First-principles data

| compound | symmetry | system | theory | remark | result |
|---|---|---|---|---|---|
| W₂C | P3̄1m | (112̄1) surface | the study of adsorption in HSE06 (starting from r2SCAN's structures) | - | H adsorption energy (HSE06) -1.11 eV |
| NaHg₂InS₄ | I4̄2m | - | r2SCAN+rVV10 | - | E_form -0.61 eV per atom |
| GdMgBO₄ | Pnma | - | r2SCAN meta-GGA | the magnetic order is undecided | maximum magnetic moment on an individual atom 6.86 Bohr magnetons; saturation magnetisation μ_0M_s 0.00 T; energy of the lowest non-ferromagnetic order relative to the ferromagnetic state 0.0 meV per magnetic atom |
| TiTaV2O9I | P4/n | gap: G0W0, wavelength: 589, thickness: 500 | r2SCAN+rVV10 | - | theoretical Kane energy at the minimum direct band gap 0.04 eV |